the reaction Co(EtCp)* + H* → Co* + EtCpH* on Al/Co-terminated CoAl(110), EtCpH: 1-ethylcyclopentadiene by harmonic transition-state theory on r²SCAN+rVV10//rev-vdW-DF2 (remark: the same calculation in rev-vdW-DF2 missed its lab check on barriers; the energy of spin polarization is rev-vdW-DF2's; the program warned about an electronic state; may be too high, as its change with spin is borrowed; the saddle is only one stage's, and another may be higher; DFT didn't follow the whole path; the slab's lower magnetic state isn't used) → log10 of the reverse reaction rate per site in s⁻¹ at unit coverages and 300 °C 3.2
amorphous SiO2 bearing 4.1 OH groups per square nanometer, Ta atom (in a molecule with no bond to the surface; bonded to 5 N) of intact adsorbed Ta(NMe2)5, adsorption density 0.69 nm⁻² by r²SCAN ΔSCF on r²SCAN+rVV10 geometries (remark: its lab check passed, but had no case like this; one small patch, and a learned potential made the glass; the surface is metastable, as it has a lower form; its calibration, in a metal, may not carry over; at best metastable, as a reacted form is lower; less sure for a transition metal in a compound) → Ta 4f7/2 XPS peak position on a binding-energy scale zeroed at the adsorbate-free surface's vacuum level and calibrated with one measured line 29.46 eV
beta-carborundum, pair made of a B dopant on a C site and a B dopant on a C site (BC–BC), lowest-energy structure taken separately for each charge by DD-r²SCAN (remark: not checked against measurements) → relaxation volume for q = +1, E_F at the VBM 8.6 Å3, relaxation volume ΔV_rel of the +1 charge state, Fermi energy at the conduction band edge 8.3 Å3, min. slope of formation energy vs. (001) biaxial tensile strain across orientational variants of the defect, q = +1, E_F = VBM -214 meV/%, biaxial strain coefficient of the defect formation energy ((001) plane, tensile positive), highest value over all orientations, charge state +1, Fermi energy at the valence-band edge -79 meV/%, strain derivative of the defect formation energy for uniaxial stress along [110] (tensile strain positive), charge state +1, E_F at the VBM, minimum over defect orientations -163 meV/%, upper limit over orientations of the formation energy vs. tensile strain slope, uniaxial stress along [110], charge +1, Fermi energy at the valence band edge 79 meV/%
acetylacetone (enol) adsorbed on Ru(0001), with a quarter layer of O in hcp hollows (2×2), 0.99 intact molecules per nm² by vdW-DF2 → closest bonding distance of adsorbate O to surface Ru 2.28 Å